## Rh2FeSn [I4/mmm, no. 139]
rev-vdW-DF2 results
spin moment per Rh atom: 0.38 μ_B
spin moment per Fe atom: 3.10 μ_B

## Heusler Rh2MnSn [Fm-3m, no. 225]
vdW-DF2 results
spin moment per Rh atom: 0.00 μ_B
spin moment per Mn atom: 3.81 μ_B